Computed values

Calculations on ZnGaAlO₄ (space group Imma) (at 600 K) with r2SCAN yield a third-order force as a percentage of the second-order force for classical thermal displacements of 19, a four-phonon scattering as a percentage of all scattering of heat-carrying phonons of 6 and a percentage of lattice thermal conductivity from wave-like tunnelling of 7.
Calculations on ErSF (space group P4/nmm) with r2SCAN yield a highest polar longitudinal optical phonon frequency of 433 1/cm.